Simulation summary

[r2SCAN+U] orthorhombic manganese sulfate in Pmn2₁: r.m.s. amplitude of vibration of oxygen parallel to the a axis at 298 K = 0.107 Å, rms displacement of O along the b axis at 298 K = 0.105 Å, rms thermal displacement of O atoms parallel to c at 298 K = 0.109 Å
[r2SCAN meta-GGA] monoclinic ordered Sc₀.₂₅Ga₀.₇₅N in Cm (remark: signs depend on the cell's orientation): linear electrooptic coefficient r23 (electronic only) = -1.02 pm/V, linear electrooptic coefficient r42 (electronic only) = -1.00 pm/V, linear electrooptic coefficient r13 (electronic only) = 1.07 pm/V, linear electrooptic coefficient r51 (electronic only) = 1.06 pm/V, linear electrooptic coefficient r53 (electronic only) = -0.24 pm/V, linear electrooptic coefficient r31 (electronic only) = -0.26 pm/V
[r2SCAN meta-GGA] Cu3AsS4 in P-43m, at 300 K: frequency below which phonons contribute 50% of κL in 100 nm grains = 59 cm⁻¹, frequency below which phonons contribute 90% of κL in 100 nm grains = 126 cm⁻¹
[r2SCAN meta-GGA] triclinic BaF₇Sb in P1̄: highest lattice vibrational frequency = 691 cm⁻¹, highest longitudinal-optic mode frequency at the Brillouin zone centre = 691 cm⁻¹, phonon band center = 275 cm⁻¹, TD derived from the average phonon frequency = 527 K, largest phonon band gap = 214 cm⁻¹, zero-point energy (ZPE) = 51.1 meV/atom
[r2SCAN meta-GGA] trigonal GeO₆SiSn in P312: no = 1.971, refractive index nc (E ∥ c) = 1.938
[r2SCAN+U] krausite (KFe(SO₄)₂·H₂O): rms vibrational amplitude of potassium along a single axis at T = 298 K = 0.143 Å, rms vibrational amplitude of iron along a single axis at T = 298 K = 0.097 Å, rms vibrational amplitude of hydrogen along a single axis at T = 298 K = 0.235 Å, rms vibrational amplitude of sulfur along a single axis at T = 298 K = 0.099 Å, rms vibrational amplitude of oxygen along a single axis at T = 298 K = 0.134 Å
[r2SCAN meta-GGA] NaGeSbO5 in C2/c, at 300 K: lattice thermal conductivity κL in the a direction = 3.6 W/m-K, lattice thermal conductivity along the b axis = 2.9 W/m-K, κL along c = 4.6 W/m-K
[r2SCAN meta-GGA] monoclinic As₄Ca₅P₄ in C2/m: isochoric specific heat capacity (298 K) = 0.475 kJ/(kg K)
[HSE06+SOC] anti-CdCl2-type cesium oxide, CB electrons: thermopower at 900 K for a doping level of 1e+18 cm⁻³ = -514 μV/K, thermopower at 900 K for a doping level of 1e+19 cm⁻³ = -318 μV/K, thermopower at 900 K for a doping level of 1e+20 cm⁻³ = -140 μV/K
[r2SCAN+rVV10] Ba4Fe2S4I5 in I4/m: highest lattice vibrational frequency = 401 cm⁻¹, phonon band center = 134 cm⁻¹, TD derived from the average phonon frequency = 258 K, largest phonon band gap = 33 cm⁻¹, zero-point energy (ZPE) = 25.0 meV/atom, isochoric specific heat capacity (298 K) = 0.249 kJ/(kg K)
[r2SCAN meta-GGA] triclinic AsBaBiO₅ in P1̄, temp. 600 K: median free path of the heat carriers = 11 nm, median velocity of the phonons responsible for heat conduction = 2.1 km/s, median lifetime of heat-carrying phonons = 4.9 ps
[r2SCAN meta-GGA] orthorhombic N₂SeSr₄ in Cmcm: highest lattice vibrational frequency = 452 cm⁻¹, highest longitudinal-optic mode frequency at the Brillouin zone centre = 452 cm⁻¹, phonon band center = 171 cm⁻¹, TD derived from the average phonon frequency = 328 K, largest phonon band gap = 0 cm⁻¹, zero-point energy (ZPE) = 31.8 meV/atom
[r2SCAN meta-GGA] IrAsS in Pca21 (remark: signs depend on the cell's orientation): piezoelectric modulus e15 = -0.08 C m⁻², piezoelectric modulus e24 = 0.04 C m⁻², piezoelectric modulus e31 = -0.01 C m⁻², piezoelectric modulus e32 = 0.17 C m⁻², piezoelectric modulus e33 = 0.11 C m⁻²
[r2SCAN+SOC] Sr2ZnAs2 in Cmc21, holes (remark: The undoped crystal's own electrons and holes change the coefficient by 10 μV/K or more up to 10¹⁸ per cm³ at 900 K, and the second set's often at heavier doping and lower temperature too. Those values hang on the gap, and on giving electrons and holes the same relaxation time. r2SCAN usually makes a gap too narrow. HSE06 gives these bands a gap of 1.12 eV): thermopower at 300 K for a doping level of 1e+18 cm⁻³ = 401 μV/K, thermopower at 300 K for a doping level of 1e+19 cm⁻³ = 215 μV/K, thermopower at 300 K for a doping level of 1e+20 cm⁻³ = 85 μV/K, thermopower at 300 K for a doping level of 1e+21 cm⁻³ = 34 μV/K
[r2SCAN meta-GGA] α-manganese sulfide: distance to the convex hull = 45 meV/atom, cohesive energy = 4.17 eV per atom, volumetric mass density = 4.19 g/cm^3 [lab value: cohesive energy = 773 kJ/mol (heats of formation), density = 3.99 g/cm³ (cubic, theoretical density)]
[r2SCAN+rVV10] orthorhombic Ag₃CsGd₂Se₅ in Cmcm: rms vibrational amplitude of cesium along a single axis at T = 298 K = 0.130 Å, rms vibrational amplitude of silver along a single axis at T = 298 K = 0.136 Å, rms vibrational amplitude of gadolinium along a single axis at T = 298 K = 0.097 Å, rms vibrational amplitude of selenium along a single axis at T = 298 K = 0.101 Å
[r2SCAN meta-GGA] trigonal AlCNSi in P3m1 (remark: signs depend on the cell's orientation): second-harmonic generation coefficient d22 = -3.84 pm/V, second-harmonic generation coefficient d31 = 1.89 pm/V, second-harmonic generation coefficient d33 = 1.55 pm/V
[r2SCAN+U] MgFe2O4 in Fd-3m: average on-site IFC (Mg) = 187 N/m, average on-site IFC (Fe) = 248 N/m, average on-site IFC (O) = 199 N/m
[r2SCAN+rVV10] MgHg2S3 in Cmc21: highest lattice vibrational frequency = 379 cm⁻¹, highest longitudinal-optic mode frequency at the Brillouin zone centre = 379 cm⁻¹, phonon band center = 182 cm⁻¹, TD derived from the average phonon frequency = 349 K, largest phonon band gap = 38 cm⁻¹, zero-point energy (ZPE) = 33.8 meV/atom
[r2SCAN meta-GGA] triclinic BaLaNbO₆Zn in P1, temp. 300 K: frequency below which phonons contribute 50% of κL in 100 nm grains = 62 cm⁻¹, frequency below which phonons contribute 90% of κL in 100 nm grains = 299 cm⁻¹
[r2SCAN meta-GGA] monoclinic F₇ScSr₂ in P2₁/c, temp. 300 K: cubic force at classical thermal amplitudes (% of harmonic) = 18, four-phonon percentage of the total scattering rate of heat-carrying phonons = 9, tunnelling contribution as a percentage of thermal conductivity = 34
[r2SCAN meta-GGA] D0a MoNi₃: thermal pressure coefficient along the a axis at 300 K = 6.3 MPa/K, thermal pressure coefficient along the b axis at 300 K = 7.2 MPa/K, thermal pressure slope ∂Pth/∂T along c at 300 K = 6.2 MPa/K
[r2SCAN and r2SCAN+rVV10] tetragonal AgAl₂CuTe₄ in I4̄ (remark: signs depend on the cell's orientation): ionic Pockels coefficient r41 = 0.45 pm/V, ionic Pockels coefficient r63 = 0.23 pm/V, ionic Pockels coefficient r51 = 0.01 pm/V, ionic Pockels coefficient r13 = 0.01 pm/V
[r2SCAN meta-GGA] wolframite-type scandium tantalate, Sc 2p core electrons, reference: scandium, in space group 194: EB referred to the valence-band maximum (VBM) = 398.71 eV, XPS chemical shift = 0.41 eV, initial-state shift = -2.23 eV, core-level shift due to final-state effects = 2.64 eV
[HSE06 hybrid DFT] monoclinic STeZn₂ in Cm: electronic contribution to the dielectric constant = 6.36, index of refraction (n) = 2.52, linear birefringence = 0.017, reflectivity below the band gap = 0.187, clamped-ion polarisability = 14.5 Å³ per formula unit
[HSE06+SOC] orthorhombic P₄Sr₃ in Fdd2, valence-band holes: thermopower at 900 K for a doping level of 1e+18 cm⁻³ = 759 μV/K, thermopower at 900 K for a doping level of 1e+19 cm⁻³ = 566 μV/K, thermopower at 900 K for a doping level of 1e+20 cm⁻³ = 367 μV/K, thermopower at 900 K for a doping level of 1e+21 cm⁻³ = 167 μV/K
[r2SCAN meta-GGA] cubic AlMgRhTi in F4̄3m: maximum thickness-shear electromechanical coupling coefficient k² = 0.2 %, maximum e31,f = 0.28 C m⁻², maximum thin-film energy harvesting figure of merit = 0.22 GPa
[r2SCAN meta-GGA] M'-type ytterbium tantalate (remark: without LO-TO splitting): highest optical phonon frequency at Γ = 811 cm⁻¹
[r2SCAN and r2SCAN+rVV10] triclinic AlGaSeTe₃Zn in P1 (remark: signs depend on the cell's orientation): electro-optic tensor element r51 = -0.56 pm/V, electro-optic tensor element r22 = 0.46 pm/V, electro-optic tensor element r32 = 0.46 pm/V, electro-optic tensor element r11 = 0.22 pm/V, electro-optic tensor element r62 = 0.18 pm/V, electro-optic tensor element r33 = 0.17 pm/V
[HSE06+SOC] alpha-cadmium diphosphide, CB electrons: thermopower at 600 K for a doping level of 1e+18 cm⁻³ = -627 μV/K, thermopower at 600 K for a doping level of 1e+19 cm⁻³ = -430 μV/K, thermopower at 600 K for a doping level of 1e+20 cm⁻³ = -239 μV/K, thermopower at 600 K for a doping level of 1e+21 cm⁻³ = -82 μV/K
[r2SCAN meta-GGA] rhombohedral InS₂Sc in R3m: percentage lattice strain Δa/a at 1% volume dilatation = 0.33, Δc/c0 in percent at a ΔV/V0 of 1% = 0.35
[r2SCAN meta-GGA] orthorhombic sodium yttrium orthosilicate in Pnma, temp. 300 K: lattice thermal conductivity κL in the a direction = 4.5 W/m-K, lattice thermal conductivity along the b axis = 6.4 W/m-K, κL along c = 5.5 W/m-K